DFT results

When an amorphous SiO₂/HfO₂ stack with an oxide layer whose cations are 75% phosphorus and 25% thallium is calculated with r2SCAN meta-GGA (remark: a learned potential made the glass), the ΔV_th is -0.740 V.
When an amorphous SiO₂/HfO₂ stack with an oxide layer whose cations are 75% dysprosium and 25% phosphorus is calculated with r2SCAN meta-GGA (remark: a learned potential made the glass), the ΔV_th is -0.384 V, the thickness gain is 2.86 Å and the formation energy E_f per cation (crystalline oxide reference) is -0.375 eV.